DFT results

α-cristobalite SiO2(101) with 4.9 single silanols per nm², band of the Hf-O stretch of O bonded to Hf and Zn (mixed with the motion of the slab's own bonds; one mode per cell) at the reacting site after the step Zn-O-H* + Hf(NMe2)4 → Zn-O-Hf(NMe2)3* + HNMe2 (earlier: ZnMe2 binds at O-H and loses Me as CH4, then H2O replaces the grafted group's Me with OH, releasing CH4), 1.6 nm² cell
functional: GGA-PBEsol
remark: the product may have lower forms
average bond length for the stretching mode: 1.904 Å